Computed values

HSE06 run on CsScCdBr6 (P312) finished: lattice parameter a = 7.106 Å, lattice constant c = 8.167 Å